Simulation summary

DFT (r2SCAN) predicts that Na2LiIrH6 [No. 164] has a Li NQCC (absolute value) of 0.299 MHz, a highest ν_NQR(Li) of 0.149 MHz, a principal EFG component V_zz at the H site of 1.14 ×10²¹ V/m², an EFG asymmetry parameter η at the H site of 0.17, a H NQCC (absolute value) of 0.079 MHz and a highest ν_NQR(H) of 0.062 MHz.
DFT (r2SCAN) predicts that SrPdIn2Si [No. 107] has a principal EFG component V_zz at the Sr site of 4.84 ×10²¹ V/m², an EFG asymmetry parameter η at the Sr site of 0.00, a Sr NQCC (absolute value) of 35.7 MHz, a highest ν_NQR(Sr) of 5.95 MHz, a principal EFG component V_zz at the Pd site of -5.62 ×10²¹ V/m² and an EFG asymmetry parameter η at the Pd site of 0.00.
DFT (r2SCAN) gives Zr6Ru5Pt [No. 71] a Fermi-level density of states g(E_F) in the presence of SOC of 0.61 per eV per atom and an E_coh (SOC) of 6.49 eV/atom.
DFT (r2SCAN) gives Cu2InF6 [No. 58] a m_e*[001] of 2.5 m₀ and a conduction-band effective mass along a of 50 m₀.
DFT (r2SCAN) predicts that Ba8Au5Ge [No. 82] has a (ρλ)_max (worst transport axis) of 62.9 ×10⁻¹⁶ Ω m².
r2SCAN+rVV10 gives Ba2Ca2Sb2S [No. 139] a 3p orbital population per S atom (occupied states) of 5.4 and a DOS-weighted average of E − E_VBM over occupied S 3p states of -3.62 eV.
DFT (r2SCAN) gives NaCu3F7 [No. 15] a ΔE to next VB (same spin) of 0.11 eV.
DFT (r2SCAN) predicts that AgCuF3 [No. 2] has an elastic constant C45 of -0.3 GPa, an elastic constant C46 of 2.8 GPa and an elastic constant C56 of -0.9 GPa.
DFT (r2SCAN) predicts that Cu3AsSe3S [No. 8] has an elastic constant C46 of -0.2 GPa.
DFT (r2SCAN) predicts that La8ZnIn3 [No. 36] has a ΔH_f of -0.43 eV/atom.
DFT (r2SCAN) predicts that BaLa4In5 [No. 123] has a 5p orbital population per Ba atom (occupied states) of 5.9, a normalized first moment of the occupied Ba 5p projected density of states about E_F of -14.14 eV, a 5d orbital population per La atom (occupied states) of 2.2, a normalized first moment of the occupied La 5d projected density of states about E_F of -1.80 eV, a 4f orbital population per La atom (occupied states) of 0.1 and a normalized first moment of the occupied La 4f projected density of states about E_F of -0.98 eV.
DFT (r2SCAN) gives Sc2Mg3Ag [No. 25] a 3d orbital population per Sc atom (occupied states) of 2.0, a normalized first moment of the occupied Sc 3d projected density of states about E_F of -1.04 eV, a 4d orbital population per Ag atom (occupied states) of 9.8 and a normalized first moment of the occupied Ag 4d projected density of states about E_F of -5.00 eV.
DFT (r2SCAN) gives La2Au4AlSi3 [P-4m2] a real part ε_1 of the complex permittivity for 633 nm light of 5.9 and a dielectric loss factor ε″ at 633 nm wavelength of 18.
DFT (r2SCAN) predicts that Ti2VCuN [No. 123] has an interband imaginary permittivity ε″ at 0.5 eV of 18, an interband imaginary permittivity ε″ at 0.75 eV of 32, an interband imaginary permittivity ε″ at 1 eV of 29, an interband imaginary permittivity ε″ at 1.25 eV of 29, an interband imaginary permittivity ε″ at 1.5 eV of 27 and an interband imaginary permittivity ε″ at 2 eV of 25.
hybrid DFT (HSE06) gives In3SiF7 [No. 8] a calculated minimum direct band gap of 3.20 eV and a calculated E_g (with SOC) of 2.56 eV.
DFT (r2SCAN) predicts that Pt5Cu2Ga [No. 55] has a Fermi-level density of states g(E_F) in the presence of SOC of 0.58 per eV per atom.
r2SCAN+rVV10 predicts that Ba2Au4InBi3 [No. 115] has a 5p orbital population per In atom (occupied states) of 2.3, a normalized first moment of the occupied In 5p projected density of states about E_F of -2.74 eV, a 6s orbital population per Bi atom (occupied states) of 1.8, a normalized first moment of the occupied Bi 6s projected density of states about E_F of -11.20 eV, a 6p orbital population per Bi atom (occupied states) of 3.8 and a normalized first moment of the occupied Bi 6p projected density of states about E_F of -3.12 eV.
r2SCAN+rVV10 gives KHgPdCl6 [No. 5] a calculated bandgap of 0.98 eV.
DFT (r2SCAN) predicts that SrNiIrCu [No. 160] has a reflectance at 450 nm of 52 %, a reflectance at 550 nm of 52 %, a reflectance at 633 nm of 48 % and a reflectance at 650 nm of 47 %.
DFT (r2SCAN) gives Sr5(BO3)3Cl [No. 20] a 2p orbital population per B atom (occupied states) of 1.0, a DOS-weighted average of E − E_VBM over occupied B 2p states of -3.97 eV, a 2p orbital population per O atom (occupied states) of 5.1, a DOS-weighted average of E − E_VBM over occupied O 2p states of -2.32 eV, a 3p orbital population per Cl atom (occupied states) of 5.7 and a DOS-weighted average of E − E_VBM over occupied Cl 3p states of -2.67 eV.
DFT (r2SCAN) predicts that SnTc(PO4)2 [C2/m] has a conduction-band density-of-states effective mass of 4.2 m₀, an effective density of states for electrons at T = 300 K of 2.2e+20 cm^-3, an energy separation to the next conduction band of the same spin of 0.23 eV, a m_h of 5.3 m₀, a m*_DOS,h of 5.7 m₀ and an effective density of states in the valence band at 300 K of 3.4e+20 cm^-3.
DFT (r2SCAN) predicts that Y3Cu4Al2 [C2/m] has a mean Bader basin volume V_Bader of Y of 16.1 Å^3, a mean Bader basin volume V_Bader of Cu of 22.9 Å^3 and a mean Bader basin volume V_Bader of Al of 15.7 Å^3.
r2SCAN+rVV10 gives Y6GaTe5 [C2/m] a ΔH_f of -1.50 eV/atom.
DFT (r2SCAN) predicts that Sc4Pd2In5 [P2/m] has an absorption cross section per unit volume of a small sphere in water from 400 to 700 nm of 18 μm²/μm³ and an absorption cross section per unit volume of a small sphere in water from 700 to 1350 nm of 4.8 μm²/μm³.
DFT (r2SCAN) predicts that Bi2MgO5 [P21/c] has a hole mass 14° off the a-axis of 3.4 m₀, a hole effective mass along the b axis of 6.9 m₀ and a m* of holes at 14° from the normal to (001) of 14 m₀.
DFT (r2SCAN) gives ZrRuRhGa [F-43m] a ΔH_f of -0.84 eV/atom.
hybrid DFT (HSE06) predicts that MgFe2I8 [No. 12] has a calculated minimum direct band gap of 2.13 eV and a calculated E_g (with SOC) of 1.99 eV.
DFT (r2SCAN) predicts that Pr3TaO7 [No. 63] has an effective mass of electrons of 2.70 m₀.
DFT (r2SCAN) gives NiRh4In5 [No. 123] a (ρλ)_max (worst transport axis) of 16.1 ×10⁻¹⁶ Ω m².
DFT (r2SCAN) predicts that the 99Ru Mössbauer spectrum of Y3Ru2Ge [P4/mmm] has an isomer shift at Ru nuclei with respect to a metallic Ru absorber of -0.20 mm/s, a signed quadrupole coupling constant (QCC) of Ru of 0.22 mm/s, a principal EFG component V_zz at the Ru site of 2.78 ×10²¹ V/m² and an EFG asymmetry parameter η at the Ru site of 0.00.
DFT (r2SCAN) gives Na3CeU2N6 [No. 12] a ΔH_f of -1.23 eV/atom.
r2SCAN+rVV10 predicts that C20H38N2O8 [No. 2] has a ∂E_g/∂p of -65.8 meV/GPa, a calculated slope of E_g versus the natural logarithm of volume of 0.84 eV, a calculated change in the smallest direct energy gap per unit volumetric strain of 0.76 eV and a bulk modulus of 12.7 GPa.